- bare Ru(0001) surface, C atom (in C2H6Al; bonded to 3 H and Al) of the adsorbed product of the step AlMe3 → AlMe2* + Me*, coverage 0.99 × 10¹⁴ cm⁻²: r2SCAN on r2SCAN+rVV10 geometries (remark: the product may have lower forms) atoms-in-molecules (AIM) charge on C in the ground state -0.65 e, Bader atomic charge q(C) in the core-hole final state, hole charge counted -1.34 e, screening electrons gained by the adsorbate with the core hole (Bader count, which overstates charge transfer) 0.64
- amorphous SiO2 with 4.1 Si-CH3 per nm², C atom (in a molecule with no bond to the surface; bonded to 3 H and C; one of 4 alike) of intact adsorbed Si(OEt)4, coverage 0.69 per nm²: r2SCAN on r2SCAN+rVV10 geometries (remark: one small patch, and a learned potential made the glass) atoms-in-molecules (AIM) charge on C in the ground state 0.00 e, Bader atomic charge q(C) in the core-hole final state, hole charge counted -1.12 e, screening electrons gained by the adsorbate with the core hole (Bader count, which overstates charge transfer) 0.04, peak-to-peak variation of the initial-state carbon 1s shift among like atoms 0.32 eV
- Mo(110) with half a monolayer of O adsorbed at three-fold hollows in a (2×1) pattern, C atom (bonded to H and 2 C; one of 5 alike) of intact adsorbed PhSH, coverage 0.89 × 10¹⁴ cm⁻²: r2SCAN on r2SCAN+rVV10 geometries atoms-in-molecules (AIM) charge on C in the ground state -0.02 e, Bader atomic charge q(C) in the core-hole final state, hole charge counted -1.25 e, screening electrons gained by the adsorbate with the core hole (Bader count, which overstates charge transfer) 0.62, peak-to-peak variation of the initial-state carbon 1s shift among like atoms 0.27 eV
- clean monoclinic HfO2(-111) slab, C atom (bonded to 3 H and C; one of 2 alike) of intact adsorbed Ru(EtCp)2, coverage 0.76 × 10¹⁴ cm⁻²: r2SCAN on r2SCAN+rVV10 geometries atoms-in-molecules (AIM) charge on C in the ground state 0.01 e, Bader atomic charge q(C) in the core-hole final state, hole charge counted -1.10 e, screening electrons gained by the adsorbate with the core hole (Bader count, which overstates charge transfer) 0.08
- hydrogen-passivated Si(100)-2×1 surface with a single H on every dimer atom, C atom (in C4H10AlO; bonded to H, O and 2 C) of the adsorbed product of the step Si-H* + AlMe2(OiPr) → Si-AlMe(OiPr)* + CH4, coverage 0.85 × 10¹⁴ cm⁻²: r2SCAN on r2SCAN+rVV10 geometries (remark: the product may have lower forms) atoms-in-molecules (AIM) charge on C in the ground state 0.55 e, Bader atomic charge q(C) in the core-hole final state, hole charge counted -0.53 e, screening electrons gained by the adsorbate with the core hole (Bader count, which overstates charge transfer) 0.14
- bare TiN(100), C atom (bonded to 3 H and N; one of 2 alike) of intact adsorbed 1,3-dimethylimidazol-2-ylidene, coverage 0.86 per nm²: r2SCAN on r2SCAN+rVV10 geometries (remark: the hole is probably overscreened in this small cell) Bader atomic charge q(C) in the core-hole final state, hole charge counted -0.83 e, screening electrons gained by the adsorbate with the core hole (Bader count, which overstates charge transfer) 0.67
- amorphous Al2O3 with 7.2 OH groups/nm², C atom (in C2H2; bonded to H and C, and to Al of the surface) of reacted C2H2 (turned into C2H3O (with OH from the slab, on Al)), coverage 0.90 × 10¹⁴ cm⁻²: r2SCAN on r2SCAN+rVV10 geometries (remark: one small patch, and a learned potential made the glass; the surface is metastable, as it has a lower form; other products may be lower) atoms-in-molecules (AIM) charge on C in the ground state -0.38 e, Bader atomic charge q(C) in the core-hole final state, hole charge counted -1.40 e, screening electrons gained by the adsorbate with the core hole (Bader count, which overstates charge transfer) 0.30